Simulation summary

Formula & Space group & Functional & Result \\
\hline
RbEuBi & P4/nmm & HSE06 & calculated lowest direct bandgap 1.27 eV \\
Rb2PtAs2 & Cmcm & HSE06 & calculated lowest direct bandgap 1.30 eV \\
NaBeP & P2_13 & r2SCANh & calculated lowest direct bandgap 2.44 eV; crystal density 2.01 g cm⁻³; energy relative to competing phases 172 meV per atom \\
LiCuPtI6 & C2 & HSE06 & calculated lowest direct bandgap 1.08 eV \\
Tl2AgSbTe4 & I-42m & HSE06 & calculated lowest direct bandgap 0.32 eV \\
NaBa2NbO4(O2) & Imm2 & HSE06 & calculated lowest direct bandgap 4.82 eV \\
SrCN2 & I4/mcm & HSE06 & calculated lowest direct bandgap 4.47 eV \\
NbReO6 & C2/m & HSE06 & calculated lowest direct bandgap 3.75 eV \\
Cd3BeS4 & P-43m & r2SCANh & calculated lowest direct bandgap 2.69 eV; crystal density 3.41 g cm⁻³; energy relative to competing phases 188 meV per atom \\
KLaP2Se6 & P2_1 & HSE06 & calculated lowest direct bandgap 3.00 eV \\
KMgP & P4/nmm & HSE06 & calculated lowest direct bandgap 2.56 eV \\
Cs4TaSbCl12 & P4/mmm & HSE06 & calculated lowest direct bandgap 1.27 eV \\